DFT results

1. 4H-silicon carbide (space group P63mc), pair made of Si-site Be and C-site F, 4H polytype, charge 0, spin 1/2, on the hexagonal site of Si and the quasi-cubic site of C, about C1 symmetry, nucleus: C with 4 Si at 1.88 to 1.89 Å, 4.6 Å from the atom with the most spin: PBEsol on HSE06 geometries (remark: this charge is never the stable one) isotropic ¹³C hyperfine coupling a 17.7 MHz, axial ¹³C hyperfine coupling b (A∥ = a + 2b) 1.34 MHz, net spin on the atom (in its Voronoi cell) 0.015 electrons